Within GGA-PBEsol, Na_B in cubic boron arsenide [F-43m, No. 216] (q = -2, off-site relaxation to a geometry resembling Na_i + neighboring vacancy) (remark: from a small supercell, whose images affect the defect strongly; rough, as a distortion around the defect is nearly unstable) is found to have an on-site force constant of Na (softest direction) of 5.6 eV/Å², an on-site force constant of Na (intermediate direction) of 13.7 eV/Å² and an on-site force constant of Na (stiffest direction) of 13.7 eV/Å².